DFT results

orthorhombic Zn10Ni3O16 (Pmn21) by r²SCAN+U → energy above competing phases 93 meV/atom
ZnPt2O5 (C2/m) by HSE06 → theoretical least direct gap 2.59 eV, density 8.54 g/cm³, energy above competing phases 46 meV/atom
monoclinic Gd2CuMnO6 (P21/m) by r²SCAN+U, with HSE06's ε∞ → highest vibration at Γ, with the longitudinal shift 690 cm⁻¹, largest principal refractive index 2.41
Cu2S (P43212), temperature: 600, bands: hse06, carriers: holes, doping: 19 by phonons at Γ and the response to a field (r²SCAN) → static permittivity, as AMSET was given it 14.3, polar phonon's effective energy 26 meV
tetragonal Cu3ZnPo4 (I-42m) by r²SCAN+rVV10, for the best-conducting or the mean polarisation → energy of the lowest plasmon for the best-conducting or the mean polarisation 2.20 eV
triclinic Bi4(O2)F10 (P-1) by BSE on r²SCAN → linear dichroism of the O K edge 16.36 Mb, depth of the O K edge's first peak under the conduction band by the Bethe-Salpeter equation 3.8 eV
orthorhombic lutetium tritelluride (LuTe3) (Cmcm) by r2SCAN → density 7.72 g/cm³, energy above competing phases 60 meV/atom, cohesive energy 3.70 eV/atom, states at Fermi level 0.21 per eV per atom
MgGaSiAs3 (Cc) by r²SCAN+rVV10 → bulk modulus 68 GPa
hexagonal ScCdSbTe (P63mc) by r2SCAN → bulk modulus 51 GPa
tetragonal Ru2B (P42/mnm), (1 0 1)-oriented surface by r2SCAN → work function 5.28 eV
orthorhombic LiCa2Ge6 (Amm2) by r2SCAN → density 4.68 g/cm³, energy above competing phases 161 meV/atom, cohesive energy 3.51 eV/atom, states at Fermi level 0.35 per eV per atom
zinc-blende gallium phosphide (F-43m), temperature: 300 by Boltzmann equation in the hybrid HSE06+D3 → mean lattice thermal conductivity at 300 K by the Boltzmann equation in HSE06 127.25 W/(m K), lattice thermal conductivity in its worst direction at 300 K by the Boltzmann equation in HSE06 127.25 W/(m K), ratio of the best direction's lattice thermal conductivity to the worst's at 300 K by the Boltzmann equation in HSE06 1.00, mean width of the phonons, as a share of their frequency, at 300 K by the Boltzmann equation in HSE06 0.30 %, share of the lattice thermal conductivity that is tunnelling between modes at 300 K by the Boltzmann equation in HSE06 0.00 %; vs experiment: thermal conductivity 0.8 W/(cm K), or 80 W/(m K)